{"compound": "IrCu2Ba2O6", "space_group": "C2/m", "method": "r²SCAN+U", "largest local spin moment inside an integration sphere [μB]": 0.94}
{"compound": "AlV5", "space_group": "Cmmm", "method": "r2SCAN", "largest local spin moment inside an integration sphere [μB]": 1.54}
{"compound": "BaIr(PO4)2", "space_group": "C2/m", "method": "r2SCAN", "largest local spin moment inside an integration sphere [μB]": 0.42}
{"compound": "Y2MnGe4O12", "space_group": "Cmme", "method": "r²SCAN+U", "largest local spin moment inside an integration sphere [μB]": 4.23, "mean spin-splitting energy over the uppermost 1 eV of the occupied bands [eV]": 0.009, "avg. spin splitting (CBM to CBM + 1 eV) [eV]": 0.020, "energy change from the most favourable altermagnetic order to the most favourable competing order [meV per magnetic atom]": -0.1}
{"compound": "Mg6CuCaO8", "space_group": "P4/mmm", "method": "r²SCAN+U", "largest local spin moment inside an integration sphere [μB]": 0.68}
{"compound": "SnNiOS", "space_group": "P-1", "method": "r2SCAN", "largest local spin moment inside an integration sphere [μB]": 1.29}
{"compound": "V2Cr2C3", "space_group": "C2/m", "method": "r2SCAN", "largest local spin moment inside an integration sphere [μB]": 1.39}
{"compound": "MnCa5N5", "space_group": "Pbcm", "method": "r2SCAN", "largest local spin moment inside an integration sphere [μB]": 1.51, "energy change from the most favourable altermagnetic order to the most favourable competing order [meV per magnetic atom]": -8.6}
{"compound": "Ga8Fe4Zr", "space_group": "I4/mmm", "method": "r2SCAN", "largest local spin moment inside an integration sphere [μB]": 2.31, "energy change from the most favourable altermagnetic order to the most favourable competing order [meV per magnetic atom]": -26}
{"compound": "Sn6Fe4Ca", "space_group": "I-42m", "method": "r2SCAN", "largest local spin moment inside an integration sphere [μB]": 2.49, "energy change from the most favourable altermagnetic order to the most favourable competing order [meV per magnetic atom]": -143}
{"compound": "TiUCsTe5", "space_group": "Pmma", "method": "r²SCAN+rVV10", "largest local spin moment inside an integration sphere [μB]": 2.28}
{"compound": "Sr8GaRh3O16", "space_group": "I-42m", "method": "r2SCAN", "largest local spin moment inside an integration sphere [μB]": 0.83}